- CoSi2 (cobalt silicide) (Fm-3m), cleavage through a sheet of Ru on Co sites in the (111) plane, fluorite-type structure, 2.05 Ru per nm² (1 per 4 primitive surface cells), charge-neutral cell, cleaved between atomic planes 1.53 Å apart, Si-terminated on both sides: r²SCAN+rVV10 on r²SCAN geometries (remark: not checked against measurements) rigid ΔW_sep per Ru atom (doped minus pure crystal) -0.39 eV, maximum traction under rigid separation (estimated at the r2SCAN peak-traction opening) 30.5 GPa, peak traction change Δσ_max/σ_max,0 relative to the pure crystal (estimated at the r²SCAN peak opening) -4.3 %